[DFT (r2SCAN)] Ta2WN3 [P3, trigonal], substitutional Hf on the W site, 1 of 6 replaced (remark: doubtful): ΔE_sub = -4.69 eV